Simulation summary

| crystal | space group | system | method | remark | result |
|---|---|---|---|---|---|
| the gas-phase dissociative ionization e⁻ + Mo(CO)3(NH3) → Mo(CO)3⁺ + NH3 + 2 e⁻ | - | - | B2GP-PLYP-D3(BJ)//ωB97X-D3(BJ) | not checked against measurements | thermochemical threshold energy at 0 K 9.63 eV |
| supported Cu_6 cluster on bare α-MoO3(010) | - | lowest-energy isomer identified, without surface reaction | HSE06+D3(BJ)//r2SCAN+rVV10 | the same calculation in r2SCAN+rVV10 missed its lab check; may include a change of the surface itself; the program warned about an electronic state | binding energy per atom against isolated adatoms (positive if bound) 0.17 eV; binding energy per atom against free atoms (positive if bound) 2.46 eV; energy to split into adsorbed clusters of 4 and 2 atoms -0.08 eV |
| non-crystalline SiO2 with 4.1 surface OH groups per square nanometer | - | tricarbonyl(trimethylenemethane)ruthenium adsorbed on a full inhibitor layer of CF3COOH (bound by CF3COOH + OH* → C2O2F3* + H2O; 3.4 per nm²), less one molecule per cell,, slab cell with a surface area of 1.45 nm² | ωB97M-V//r2SCAN+rVV10 | not checked against measurements; one patch of a glass that a learned potential made; the slab has a lower form | molecular adsorption energy (negative if bound) -0.67 eV |
| 3C-silicon carbide | - | pair made of a C-on-Si antisite defect and H in an interstitial position, lowest formation energy configuration for each q | DD-r2SCAN | not checked against measurements | lowest principal value of the elastic dipole (positive if it expands the crystal) (charge 0) -13.4 eV; middle principal value of the elastic dipole (positive if it expands the crystal) (charge 0) -13.4 eV; highest principal value of the elastic dipole (positive if it expands the crystal) (charge 0) 13.9 eV |
| low-density a-InGaZnO4 (4.75 g/cm³) with interstitial H | - | q = 0, d(H–In) = 1.85 Å, d_min(H···O) = 2.55 Å | r2SCAN | a learned potential made the glass | Bader charge of H -0.12 e |
| Mo | Im-3m | free-standing 0.45 nm thick (110) film, 2 atomic layers, 300 K, current along [1-1-1] | RPBE on rescaled r2SCAN geometries | not checked against measurements | ballistic conductance per width (Fermi level shifted by -0.2 eV) 9.97 G₀/nm; ballistic conductance per width (Fermi level shifted by -0.1 eV) 10.1 G₀/nm; ballistic conductance per width (Fermi level shifted by +0.1 eV) 10.3 G₀/nm; ballistic conductance per width (Fermi level shifted by +0.2 eV) 10.5 G₀/nm |
| Si-site vacancy at the Si-terminated surface of the CsCl-type RuSi(111) slab | - | unreconstructed surface, lowest-energy termination | PBEsol | not checked against measurements; this ideal face wouldn't be stable in equilibrium | effective formation energy (against the bulk, stoichiometric crystal at 300 °C) 1.64 eV |
| atomic F adlayer on Si-terminated tetragonal WSi2(112) | - | lateral cell area: 1.24 nm² | r2SCAN+rVV10//rev-vdW-DF2 | not checked against measurements; the surface itself rearranges | mean formation energy per adsorbate (7.2 per nm², against F2(g)) -4.36 eV; mean formation energy per adsorbate (9.6 per nm², against F2(g)) -4.25 eV; mean formation energy per adsorbate (12.1 per nm², against F2(g)) -4.16 eV; mean formation energy per adsorbate (14.5 per nm², against F2(g)) -4.09 eV; mean formation energy per adsorbate (16.9 per nm², against F2(g)) -4.07 eV |
| rhombohedral YOF | R-3m | interstitial Ti | DD-RSH-CAM | a lower state may be missing; this method missed its lab check on levels | zero phonon line (electron capture at charge +3) 5.07 eV; relaxation energy (electron capture at charge +3) 1.39 eV; mean phonon energy (electron capture at charge +3) 62 meV; lower bound on the Huang Rhys factor (electron capture at charge +3) 22.2; classical barrier to nonradiative capture (electron capture at charge +3) 2.44 eV; emission peak if radiative (electron capture at charge +3) 3.68 eV |
| one Sn atom on ideal, vacancy-free freestanding monolayer graphene | - | - | rev-vdW-DF2 on r2SCAN+rVV10 geometries | not checked against measurements | barrier to pass through the sheet from where it lands 10.52 eV |
| a-InGaZnO (In:Ga:Zn = 3:2:1) | - | O atom (bonded to 1 In, 1 Ga and 1 Zn; 3.24 Å from the defect) at an O vacancy (charge +2; the missing O was bonded to 4 In; nearest metals In at 2.4 Å, In at 2.6 Å, In at 2.6 Å, In at 2.7 Å and Ga at 3.8 Å) | LAK on r2SCAN geometries | such values missed their lab check; a learned potential made the glass | quadrupole coupling C_Q of ¹⁷O 3.56 MHz |
| α-aluminum oxide | R-3c | pair made of substitutional C on the Al site and H in an interstitial position, charge 0, atom: O with 1 C at 1.45 Å and 3 Al at 1.92 to 2.23 Å, 1.4 Å from the defect | r2SCAN ΔSCF | such values missed their lab check | core-level O 1s binding-energy shift (relative to the perfect crystal) 1.33 eV; initial-state part of the O 1s shift (relative to the perfect crystal) 1.53 eV; final-state (screening) part of the O 1s shift (relative to the perfect crystal) -0.20 eV |